Formula; Symmetry; System; Functional; Result
Y6PbGe3Si4; P1; -4.5% biaxial strain in the (001) plane; revTPSS; mean density of states in a window of roughly ±0.4 eV centred on E_F 0.412 states/eV per atom
Mn2NbW; #221; -; DFT (PBEsol); "mean density of states in a window of roughly ±0.4 eV centred on E_F 1.271 states/eV per atom; isotropic shear modulus μ (Hill approximation) 90.87 GPa; aggregate Young's modulus Y (VRH) 245.6 GPa; maximum zone-centre vibrational frequency of the computational cell 270.5 1/cm; total energy with respect to the Fm-3m-ordered phase 4.869 meV atom⁻¹; Poisson's ratio (Hill) 0.351"
GePtSiTi2; #87; -; DFT (PBEsol); "mean density of states in a window of roughly ±0.4 eV centred on E_F 0.645 states/eV per atom; isotropic shear modulus μ (Hill approximation) 93.11 GPa; aggregate Young's modulus Y (VRH) 236.9 GPa; maximum zone-centre vibrational frequency of the computational cell 419.5 1/cm; total energy with respect to the Pmc21-ordered phase 8.283 meV atom⁻¹; Poisson's ratio (Hill) 0.272"
AlC2Ti3 MAX phase; -; -3% biaxial strain in the (11-20) plane; DFT (r2SCAN); "mean density of states in a window of roughly ±0.4 eV centred on E_F 0.285 states/eV per atom; E_strain 29.31 meV atom⁻¹; mean in-plane normal stress in the tension-positive convention -12.93 GPa"
AuSbSn; #198; -; hybrid DFT (HSE06); mean density of states in a window of roughly ±0.4 eV centred on E_F 0.289 states/eV per atom
MoNbS4; #164; on the lattice of NbMoSe4; rev-vdW-DF2; mean density of states in a window of roughly ±0.4 eV centred on E_F 0.393 states/eV per atom
CaCuGe3Pd2Sr; #1; -; r²SCAN+SOC; mean density of states in a window of roughly ±0.4 eV centred on E_F 0.507 states/eV per atom
Fe3Zn; #166; no spin; MS-PBEl; mean density of states in a window of roughly ±0.4 eV centred on E_F 1.431 states/eV per atom